r2SCAN+rVV10 gives 2-atom Re cluster on the Al(111) surface (lowest flat-lying form) a d_min(Re-Re) in the cluster of 2.35 Å, a nearest-neighbor distance to a surface Al atom of 2.43 Å, a Hirshfeld-partitioned net spin moment on the supported cluster of 1.8 μB and a cluster–support adhesion energy, E_adh (gas-phase cluster fixed in the adsorbed geometry as reference, positive for binding) of 7.72 eV.